First-principles data

With LDA, we obtain for Vac_V⁰ in Br₂IV (#63) (32-atom supercell) a density of states within about 0.4 eV of the Fermi energy of 0.689 states/eV per atom, an electron spin polarization in an energy window around EF of 89.24 %, a total spin magnetic moment of the cell of 10.87 μB and a maximum local spin moment of 2.021 μB.

Calculations on Se_P in MgNiP (#194) (substituted fraction x = 1/8) with GGA-PBEsol yield a density of states within about 0.4 eV of the Fermi energy of 0.448 states/eV per atom.

With HSE, we obtain for Ge₅TeY₈ (#82) a density of states within about 0.4 eV of the Fermi energy of 0.617 states/eV per atom.

With SOGGA, we obtain for La_Ba (site 2 of 2) in 9R-barium ruthenium trioxide (substituted fraction x = 1/6) a density of states within about 0.4 eV of the Fermi energy of 0.590 states/eV per atom.

Calculations on Hf_Zr in MgPdZr (#157) (substituted fraction x = 1/9) with r²SCAN yield a density of states within about 0.4 eV of the Fermi energy of 0.789 states/eV per atom.

Calculations on rutile iridium(IV) oxide with LDA yield a density of states within about 0.4 eV of the Fermi energy of 0.464 states/eV per atom.

Calculations on Re_V in L12 Co₃V (substituted fraction x = 1/8) with GGA-PBEsol yield a density of states within about 0.4 eV of the Fermi energy of 0.958 states/eV per atom.

With HSE03, we obtain for MgSn2 (P-62m) a density of states within about 0.4 eV of the Fermi energy of 0.473 states/eV per atom.

With r²SCAN, we obtain for Hg_Zn in Cu₂Sc₃Zn₃ (#189) (substituted fraction x = 1/9) a density of states within about 0.4 eV of the Fermi energy of 0.734 states/eV per atom.

With r2SCAN+rVV10, we obtain for V_In⁰ in InSc (#123) (32-atom supercell) a density of states within about 0.4 eV of the Fermi energy of 0.853 states/eV per atom.

With HISS, we obtain for AsMoP₃Ta₃ (#38) a density of states within about 0.4 eV of the Fermi energy of 0.266 states/eV per atom.

Calculations on Hf3Pd5 (P4/mmm) with GGA-PBEsol yield a density of states within about 0.4 eV of the Fermi energy of 0.533 states/eV per atom.

With r2SCAN+SOC, we obtain for V_Ti⁰ (site 1 of 2) in C₂GePTi₄ (#187) (32-atom supercell) a density of states within about 0.4 eV of the Fermi energy of 0.431 states/eV per atom.

With BEEF-vdW, we obtain for V_Ir⁰ in IrPt₃ (#221) (32-atom supercell) a density of states within about 0.4 eV of the Fermi energy of 1.501 states/eV per atom.

Calculations on Ta_Y (13-fold site) in AuIr₃Y₄ (#123) (6.25% Ta-doped) with GGA-PBEsol yield a density of states within about 0.4 eV of the Fermi energy of 0.558 states/eV per atom.

With r²SCAN, we obtain for Rh_Ti in gamma-titanium monoaluminide (#123) (6.25% Rh-doped) a density of states within about 0.4 eV of the Fermi energy of 0.802 states/eV per atom.

Calculations on Niᵢ⁰ in In₄NiPd (#69) (24-atom supercell) with GGA-PBEsol yield a density of states within about 0.4 eV of the Fermi energy of 0.448 states/eV per atom.

With r²SCAN, we obtain for Cl substituting for O (4-fold site) in CaCu2O3 (Pmmn) (1 in 24) a density of states within about 0.4 eV of the Fermi energy of 0.261 states/eV per atom.

Calculations on Pt_Ni in IrNi (#166) (substituted fraction x = 1/16) with mBEEF yield a density of states within about 0.4 eV of the Fermi energy of 1.204 states/eV per atom.

With OFR2, we obtain for Mg₂ScZn (#216) a density of states within about 0.4 eV of the Fermi energy of 0.413 states/eV per atom.

Calculations on Hf_Ti in Bi₄Ti (#15) (substituted fraction x = 1/6) with r2SCAN+SOC yield a density of states within about 0.4 eV of the Fermi energy of 0.673 states/eV per atom.

With rev-vdW-DF2, we obtain for 1T-titanium disulphide a density of states within about 0.4 eV of the Fermi energy of 0.259 states/eV per atom and a highest zone-center phonon frequency of the computed cell of 367.9 1/cm.

With vdW-DF-C09, we obtain for O_P (6-fold site) in Fe₆MgP₄ (#187) (substituted fraction x = 1/12) (remark: doubtful: the cells may be in different spin or electronic states, so their differences needn't come from the stated change) a density of states within about 0.4 eV of the Fermi energy of 0.916 states/eV per atom, a total spin magnetic moment of the cell of 19.37 μB and a maximum local spin moment of 2.069 μB.

With r²SCAN, we obtain for Al₄Cu₂NiRu (#38) a density of states within about 0.4 eV of the Fermi energy of 0.297 states/eV per atom.